First-principles data

trigonal MoTiSi (P3m1) / DFT (LDA) / density of states N(E) averaged over approximately EF ± 0.2 eV: 0.632 states/eV per atom / mean Fermi speed: 3.182 10⁵ m/s
cubic CdMgSc6C2 (Fm-3m), biaxially strained by -1.5% in the (001) plane / DFT-PBEsol / density of states N(E) averaged over approximately EF ± 0.2 eV: 1.288 states/eV per atom / elastic strain energy: 2.875 meV/atom / average in-plane stress (tensile positive): -2.197 GPa
CsCl-type ZrCu, +1.6% [110] uniaxial strain / DFT-PBEsol / density of states N(E) averaged over approximately EF ± 0.2 eV: 1.339 states/eV per atom / mean Fermi speed: 3.068 10⁵ m/s / electron spin polarization in an energy window around EF: -1.69 % / max. atomic spin moment ms: 0.055 μB / elastic strain energy: 1.113 meV/atom
trigonal AlBNP (P3m1) / r2SCAN+rVV10 / density of states N(E) averaged over approximately EF ± 0.2 eV: 0.120 states/eV per atom
HfZr2Nb2N5 (R3m) / DFT-r2SCAN / density of states N(E) averaged over approximately EF ± 0.2 eV: 0.356 states/eV per atom
orthorhombic HfZrC2 (Pmmn) / DFT-PBEsol / density of states N(E) averaged over approximately EF ± 0.2 eV: 0.145 states/eV per atom
trigonal GaBNSb (P3m1), applied [11-20]–[1-100] shear of +5.4% / rSCAN / density of states N(E) averaged over approximately EF ± 0.2 eV: 0.112 states/eV per atom
A15 Nb3Si (Pm-3n) / DFT-PBE (remark: doubtful) / density of states N(E) averaged over approximately EF ± 0.2 eV: 1.295 states/eV per atom
Ti3VSi4 (Pmmm), +2.4% uniaxial strain along [100], other dimensions held / PW91 / density of states N(E) averaged over approximately EF ± 0.2 eV: 0.674 states/eV per atom
hcp Ge (P63/mmc) / DFT-r2SCAN / density of states N(E) averaged over approximately EF ± 0.2 eV: 0.403 states/eV per atom
cubic ZrS2 (Fm-3m) / DFT (LDA) (remark: doubtful) / density of states N(E) averaged over approximately EF ± 0.2 eV: 0.225 states/eV per atom
trigonal Re2Se3Te (P3m1) / rSCAN / density of states N(E) averaged over approximately EF ± 0.2 eV: 0.608 states/eV per atom / electron spin polarization in an energy window around EF: 37.16 % / max. atomic spin moment ms: 0.902 μB